## aqueous reaction with reactants HCl and SiH2(GeH3)2 and products SiH2Cl(GeH3) and GeH4, 1 mol dm⁻³ in pure water, undissociated forms, no explicit solvent
ωB97M-V/SMD//B3LYP-D4 results
remark: checked against only a few measurements
Δ_rG(25 °C): -70.3 kJ mol⁻¹
electronic energy of reaction: -66.8 kJ mol⁻¹

## aqueous reaction with reactants H2O and Si(SiH3)(OSiH3)3 and products Si(OH)(OSiH3)3 and SiH4, 1 mol dm⁻³ in pure water, undissociated forms, no explicit solvent
PBE0-D3(BJ)/SMD//B3LYP-D4 results
remark: checked against only a few measurements
Δ_rG(25 °C): -105.1 kJ mol⁻¹